- Ca-Lu-Au compound CaLu2Au3 (No. 123): PET-MAD-S 1.6 (machine-learned potential) elastic constant C44 29.53 GPa, Poisson's ratio (Hill average) 0.317, longitudinal speed of sound in a polycrystal 3.008 km/s, transverse speed of sound in a polycrystal 1.558 km/s, elastic Debye temperature 184.8 K
- Zn4Te3Se (No. 38): r²SCAN formation energy -0.56 eV per atom
- ZnTiF6 (Fm-3m): MS0 formation energy -3.04 eV per atom
- MnIrCu2 (I4/mmm): vdW-DF-cx (remark: doubtful: it includes the strain energy of another functional's geometry) formation energy 0.08 eV per atom
- ZnCd2HgS3Se (No. 6): SevenNet-l3i5 (machine-learned potential) transverse speed of sound in a polycrystal 1.714 km/s, elastic Debye temperature 194.7 K
- CdHg3Se2Te2 (No. 35): GAM bulk modulus 30 GPa
- Li2SiSeS2 (No. 9): SevenNet-l3i5 (machine-learned potential) bulk modulus 28 GPa
- Cs2Y2CaMgSe6 (No. 38): HSE calculated smallest direct gap 3.450 eV
- KBrCl2 (No. 194): r²SCAN density 1.961 g/cm³, mean distance to the nearest neighbour 2.600 Å, lattice constant a 5.016 Å, lattice constant c 14.76 Å, mean distance from the K site to its 6 nearest neighbours 3.165 Å
- SnS2 (tin disulfide) (No. 61): GGA-PBEsol lowest optical phonon at the zone centre (negative if imaginary) 48.98 cm⁻¹
- Na3AgCl3Br (No. 221): r²SCAN (remark: without LO-TO splitting) highest zone-center phonon 210 cm⁻¹
- Ba2IrO3 (Immm): r²SCAN-L volume 17.5 Å³ per atom
- barium calcium lead telluride Ba2CaPbTe4 (No. 10): GGA-PBEsol volume 36.9 Å³ per atom
- Al4BP5 (No. 119): GGA-PBEsol calculated band gap 0.84 eV
- ZnCd5S4Se2 (No. 8): HSE calculated band gap 1.94 eV
- sodium magnesium arsenide NaMgAs (No. 187): r²SCAN formation energy -0.58 eV per atom